Calculated properties

We ran r2SCAN on Se<sub>5</sub>Th<sub>2</sub> (space group Pbcn, orthorhombic) and found that its mean atoms-in-molecules (AIM) basin volume for Th is 21.0 Å^3 and its mean atoms-in-molecules (AIM) basin volume for Se is 26.2 Å^3. We ran r2SCAN on Al<sub>4</sub>CaZn<sub>2</sub> (space group Cmmm, orthorhombic) and found that its mean atoms-in-molecules (AIM) basin volume for Ca is 14.4 Å^3, its mean atoms-in-molecules (AIM) basin volume for Zn is 23.9 Å^3 and its mean atoms-in-molecules (AIM) basin volume for Al is 16.4 Å^3. We ran r2SCAN on La<sub>2</sub>Zn (space group Cmcm, orthorhombic) and found that its mean atoms-in-molecules (AIM) basin volume for La is 30.6 Å^3 and its mean atoms-in-molecules (AIM) basin volume for Zn is 29.6 Å^3. When CaPtIn5 (space group P4/mmm) is calculated with r2SCAN, the mean atoms-in-molecules (AIM) basin volume for Ca is 14.1 Å^3, the mean atoms-in-molecules (AIM) basin volume for Pt is 25.6 Å^3 and the mean atoms-in-molecules (AIM) basin volume for In is 25.3 Å^3. When AgCa<sub>3</sub>Zn<sub>8</sub> (space group R3m, rhombohedral) is calculated with r2SCAN, the mean atoms-in-molecules (AIM) basin volume for Ca is 13.9 Å^3, the mean atoms-in-molecules (AIM) basin volume for Ag is 23.2 Å^3 and the mean atoms-in-molecules (AIM) basin volume for Zn is 19.4 Å^3. We ran r2SCAN on AgPdO2 (space group I4122) and found that its mean atoms-in-molecules (AIM) basin volume for Ag is 16.2 Å^3, its mean atoms-in-molecules (AIM) basin volume for Pd is 16.2 Å^3 and its mean atoms-in-molecules (AIM) basin volume for O is 10.7 Å^3. We ran r2SCAN on O<sub>3</sub>W (space group P2<sub>1</sub>/c, monoclinic) and found that its mean atoms-in-molecules (AIM) basin volume for W is 8.9 Å^3 and its mean atoms-in-molecules (AIM) basin volume for O is 14.8 Å^3. We ran r2SCAN on C<sub>2</sub>PV<sub>3</sub> (space group P6<sub>3</sub>/mmc, hexagonal) and found that its mean atoms-in-molecules (AIM) basin volume for V is 8.0 Å^3, its mean atoms-in-molecules (AIM) basin volume for C is 10.8 Å^3 and its mean atoms-in-molecules (AIM) basin volume for P is 16.4 Å^3. We ran r2SCAN on InNi<sub>4</sub>Sr (space group F-43m, cubic) and found that its mean atoms-in-molecules (AIM) basin volume for Sr is 15.1 Å^3, its mean atoms-in-molecules (AIM) basin volume for Ni is 14.2 Å^3 and its mean atoms-in-molecules (AIM) basin volume for In is 18.7 Å^3. When O<sub>16</sub>Sr<sub>2</sub>Ti<sub>7</sub> (space group R-3, rhombohedral) is calculated with r2SCAN, the mean atoms-in-molecules (AIM) basin volume for Sr is 15.2 Å^3, the mean atoms-in-molecules (AIM) basin volume for Ti is 6.9 Å^3 and the mean atoms-in-molecules (AIM) basin volume for O is 11.8 Å^3. We ran r2SCAN on BHf<sub>6</sub>Si<sub>2</sub> (space group P-62m, hexagonal) and found that its mean atoms-in-molecules (AIM) basin volume for Hf is 16.4 Å^3, its mean atoms-in-molecules (AIM) basin volume for Si is 23.2 Å^3 and its mean atoms-in-molecules (AIM) basin volume for B is 16.0 Å^3. When BiBr<sub>6</sub>Li<sub>3</sub> (space group C2, monoclinic) is calculated with r²SCAN+rVV10, the mean atoms-in-molecules (AIM) basin volume for Li is 3.9 Å^3, the mean atoms-in-molecules (AIM) basin volume for Bi is 21.4 Å^3 and the mean atoms-in-molecules (AIM) basin volume for Br is 37.9 Å^3. When HfPd8 (space group I4/mmm) is calculated with r2SCAN, the mean atoms-in-molecules (AIM) basin volume for Hf is 12.0 Å^3 and the mean atoms-in-molecules (AIM) basin volume for Pd is 15.8 Å^3. When Cl<sub>6</sub>GaScTl<sub>2</sub> (space group R-3, rhombohedral) is calculated with r²SCAN+rVV10, the mean atoms-in-molecules (AIM) basin volume for Tl is 32.5 Å^3, the mean atoms-in-molecules (AIM) basin volume for Sc is 9.5 Å^3, the mean atoms-in-molecules (AIM) basin volume for Ga is 22.2 Å^3 and the mean atoms-in-molecules (AIM) basin volume for Cl is 30.3 Å^3. When YMg3Pd (space group P21/m) is calculated with r2SCAN, the mean atoms-in-molecules (AIM) basin volume for Y is 18.6 Å^3, the mean atoms-in-molecules (AIM) basin volume for Mg is 15.7 Å^3 and the mean atoms-in-molecules (AIM) basin volume for Pd is 45.8 Å^3. We ran r2SCAN on BaO<sub>6</sub>TeTi (space group P-31c, trigonal) and found that its mean atoms-in-molecules (AIM) basin volume for Ba is 25.8 Å^3, its mean atoms-in-molecules (AIM) basin volume for Ti is 6.9 Å^3, its mean atoms-in-molecules (AIM) basin volume for Te is 8.6 Å^3 and its mean atoms-in-molecules (AIM) basin volume for O is 15.8 Å^3.